DFT results

formula, symmetry, method, remark, alloy formation enthalpy from the P-3m1 parent compounds FrAg3S2 and FrAu3S2 [meV atom⁻¹]
Fr2AgAu5S4, "P-1, no. 2", HSE06, doubtful: it includes the strain energy of another functional's geometry, -5.747